At the r2SCAN+rVV10 level, a C atom (in C8H10O2Ru; bonded to 3 C and Ru; one of 2 alike) of reacted tricarbonyl(2,3-dimethylbutadiene)ruthenium (split into C8H10O2Ru (on W) and CO (on W)) on bare W(110) (coverage 0.88 per nm²) (remark: other products may be lower) shows a shortest bond length C-C of 1.41 Å, a longest bond length C-C of 1.50 Å, a bond length C-Ru of 2.22 Å and a height above the adsorbate-free surface's top heavy atom of 4.2 Å. According to PBE0-D3(BJ)//ωB97X-D3(BJ), the gas-phase ion-pair formation e⁻ + RhCp(CO)(PMe3) → RhCp(CO)⁻ + PMe3⁺ + e⁻ (remark: not checked against measurements) has a thermochemical threshold energy at 0 K of 8.71 eV. According to DD-r2SCAN, As at the N position (AsN) in beta-Si3N4 (N sublattice position coordinated by 3 Si atoms, mean separation 1.73 Å, total spin magnetization 0 μB (charge state +2), 1 μB (charge state +1)) (remark: one charge is never the lowest (negative U); such barriers missed their lab check, and real ones can be far lower) has a Marcus capture barrier (electron capture at charge +2) of 1.55 eV. According to r2SCAN+rVV10, a slab model of the monoclinic Hf0.5Zr0.5O2 (100) surface (P21/c, free-standing, 2 cation layers) (Hf and Zr alternating from plane to plane, clean and uncapped) (remark: the same calculation in HSE06 missed its lab check; the k-mesh can miss a band edge) has an ionisation energy (from the bulk band edge, mean of both faces) of 7.57 eV. According to DFT (r2SCAN), an In atom (bonded to 5 O and 1 H; to 5 O without the defect; 2.02 Å from the defect) at interstitial H (charge -1; as H on metal; nearest metals In at 1.8 Å, In at 2.0 Å, Ga at 3.0 Å, Ga at 3.0 Å and In at 3.1 Å) in amorphous InGaZnO4 (remark: such values missed their lab check, which had only other elements; a learned potential made the glass; usually not the lowest form at this charge; includes a lasting rearrangement of the glass) has a quadrupole coupling C_Q of ¹¹⁵In of -194 MHz and a field-gradient asymmetry η of 0.88. At the HSE06 on r2SCAN geometries level, an O atom (bonded to 2 In and 2 Zn; 2.83 Å from the defect) at interstitial H (charge -1; as H on metal; nearest metals Zn at 1.7 Å, Ga at 1.7 Å, Zn at 2.3 Å, Zn at 2.7 Å and Ga at 3.1 Å) in amorphous In-Ga-Zn-O (In:Ga:Zn = 4:1:1) (remark: such values missed their lab check; a learned potential made the glass; usually not the lowest form at this charge) shows a quadrupole coupling C_Q of ¹⁷O of -2.10 MHz. At the LAK on r2SCAN geometries level, an H on metal at an O vacancy holding two H (charge 0) in amorphous GaZnO_x (Ga/Zn = 1/5) (remark: such values missed their lab check, which had only other elements; a learned potential made the glass; some sites include a lasting rearrangement of the glass) shows a size of the quadrupole coupling C_Q of ²H (mean over 4 sites) of 0.077 MHz, a size of the quadrupole coupling C_Q of ²H (lowest of 4 sites) of 0.060 MHz, a size of the quadrupole coupling C_Q of ²H (highest of 4 sites) of 0.094 MHz and a scatter (1σ) of the size of the quadrupole coupling C_Q of ²H (over 4 sites) of 0.017 MHz. At the transition-state theory on HSE06-D3(BJ)//r2SCAN+rVV10 level, bis(cyclopentadienyl)ruthenium adsorbed on a-Al2O3 with a surface OH coverage of 7.2 per nm² (1.11 nm² supercell) (remark: not checked against measurements; one patch of a glass that a learned potential made; the slab has a lower form) shows a Arrhenius activation energy of molecular desorption (250 °C) of 0.88 eV, a log10 of the rate constant of molecular desorption in s⁻¹ (150 °C) of 5.9, a log10 of the rate constant of molecular desorption in s⁻¹ (250 °C) of 7.9, a log10 of the rate constant of molecular desorption in s⁻¹ (350 °C) of 9.3 and a log10 of the rate constant of molecular desorption in s⁻¹ (450 °C) of 10.2. According to B3LYP-D4/C-PCM, the transition state in the aqueous oxidation of the Si-Ge bond of SiH2(GeH3)-GeH3 (a cluster model of SiGe) by H2O2 with HF (3 further explicit waters, etchant at 1 mol/L, its parts already together, one-step oxidation; at this point: Si-O forms, Ge-O forms, Si-Ge breaks, O-O breaks and 4 H transfers) has a Si-Ge distance (bond to the leaving group) of 2.500 Å, a magnitude of the imaginary frequency of 530 cm-1, a Si-O distance (forming bond) of 1.794 Å and an angle between the forming bond and the bond to the leaving group of 73 degrees. At the rev-vdW-DF2 level, Mo(NH2)(HF)F5 on β-Mo2N(001) with both Mo and N atoms in the terminating layer (remark: some starts fell apart, so it may be short-lived) shows a shortest bond from adsorbate F to surface Mo of 2.08 Å, a shortest bond from adsorbate N to surface Mo of 2.18 Å, a longest Mo-F bond length within the adsorbate of 2.49 Å and a Mo-N bond length within the adsorbate of 2.09 Å. According to optB88-vdW//rev-vdW-DF2, the reaction RuF4* → RuF3* + F* on Al-terminated RuAl(100) (remark: the same calculation in rev-vdW-DF2 missed its lab check; further bonds break past the saddle) has an activation barrier from the adsorbed reactant of 0.61 eV. According to hybrid DFT (HSE06), wurtzite ZnO with Mg on 50% of the cation sites, with the dopants filling adjacent basal planes in turn (stress-free, Zn24Mg24O48 cell) (remark: not checked against measurements) has a lattice constant a of 3.264 Å and a lattice constant c of 5.147 Å.